Crystal; Symmetry; Theory; Remark; Result
CaZrO3; R-3c; rigid-ion Morse (force field); -; "elastic constant C11 336.4 GPa; elastic constant C12 155.9 GPa; elastic constant C13 123.3 GPa; elastic constant C33 234.6 GPa; elastic constant C44 -183.9 GPa"
LaPb; Pm3̄m; WC; doubtful: the cell is unstable against strain in DFT; "elastic constant C11 3.71 GPa; elastic constant C12 78.15 GPa; elastic constant C44 -5.23 GPa"
Ca₂CdSeO₆; Fm3̄m; BEEF-vdW; doubtful: the cell is unstable against strain in DFT; "elastic constant C11 230.9 GPa; elastic constant C12 68.87 GPa; elastic constant C44 -65.11 GPa"
Fe₂Au₃Ge; P6₃/mmc; SevenNet-l3i5 (machine-learned potential); doubtful: it relaxed to a cell whose proportions differ from the given one's by over 8%; "elastic constant C11 81.31 GPa; elastic constant C12 113.7 GPa; elastic constant C13 107.4 GPa; elastic constant C33 295.6 GPa; elastic constant C44 11.67 GPa"
CdSnZn2Te4; I-4; PET-MAD-S 1.6 (machine-learned potential); -; "elastic constant C11 49.55 GPa; elastic constant C12 34.69 GPa; elastic constant C13 33.52 GPa; elastic constant C33 40.17 GPa; elastic constant C44 -3.90 GPa"
Na₄SrCS; P6̄m2; MACE-MPA-0 (machine-learned potential); doubtful: it relaxed to a cell whose proportions differ from the given one's by over 8%; "elastic constant C11 42.12 GPa; elastic constant C12 41.17 GPa; elastic constant C13 22.26 GPa; elastic constant C33 26.78 GPa; elastic constant C44 -62.94 GPa"
V2O; P-3m1; vdW-DF-cx; doubtful: the cell is unstable against strain in DFT; "elastic constant C11 336.0 GPa; elastic constant C12 237.0 GPa; elastic constant C13 167.3 GPa; elastic constant C33 465.7 GPa; elastic constant C44 -322.3 GPa"
ScN (scandium(III) nitride); P6̄m2; r2SCAN meta-GGA; doubtful: the cell is unstable against strain in DFT; "elastic constant C11 393.2 GPa; elastic constant C12 140.7 GPa; elastic constant C13 0.20 GPa; elastic constant C33 651.6 GPa; elastic constant C44 -18.65 GPa"